Simulation summary

When SrLaFe2HO5 (space group P4/mmm) is calculated with the RPA on the spins' coupling (on r2SCAN+U's orbitals), the energy of antiparallel relative to parallel spins in the random phase approximation is -315 meV per magnetic atom.
We ran r2SCAN+rVV10 on Mo2 O7 Sn1 (space group P2/c, No. 13) and found that its mass density is 5.43 g cm⁻³, its ΔE vs. competing phases is 102 meV per atom and its energy of cohesion is 5.52 eV/atom.
When Ga2 O5 Ru1 (space group Cmcm, No. 63) is calculated with DFT-r2SCAN, the ΔH_f is -1.61 eV/atom.
We ran a study of an altermagnet's splitting in HSE06 (with r2SCAN+rVV10's k-mesh correction) on Br1 Co1 I1 (space group I212121, No. 24) (remark: from a coarse k-mesh) and found that its HSE06 mean altermagnetic band splitting is 0.079 eV.